HSE06 gives the (001) monoclinic Mo$_{3}$Nb$_{2}$W$_{2}$ surface (space group C2/m) (slab thickness = 21.1 Å) a calculated band gap of 0.00 eV.
B3LYP gives orthorhombic Cu$_{4}$In$_{4}$SSe$_{7}$ (space group Imm2) a calculated band gap of 1.09 eV.